Simulation summary

epitaxial Al₀.₂₅Ga₀.₇₅N constrained to the in-plane lattice of its GaN(0001) substrate, N vacancy with added F (charge 0; 2.2 Å into the GaN from the interface at the Ga face (0001) of GaN; nearest its centre are F at 0.0 Å, Ga at 1.9 Å and Ga at 1.9 Å) in a stack / PBEsol on HSE06 geometries (remark: atoms' shifts narrowly missed their lab check; one small model of the interface; the alloy is an ordered stand-in) / change in Ga 2p binding energy on introducing the defect (initial-state model, single atom, lower in value of 2 kinds of site 1.9 Å from the defect centre) 0.41 eV / defect-induced Ga 2p XPS binding energy shift in the initial-state approximation for the one atom of the higher-valued of 2 types located 1.9 Å from the center of the defect 0.49 eV / initial-state Ga 2p binding energy shift due to the defect, for a single atom 2.3 Å from the defect centre 0.07 eV / initial-state N 1s binding energy shift due to the defect, for a single atom 2.5 Å from the defect centre -0.04 eV / initial-state N 1s binding energy shift due to the defect, for a single atom 2.6 Å from the defect centre -0.04 eV / change in Ga 2p binding energy on introducing the defect (initial-state model, single atom, lower in value of 2 kinds of site 2.8 Å from the defect centre) -0.14 eV